AlLi3SiO5 (#33) / r2SCAN / bulk modulus K 90 GPa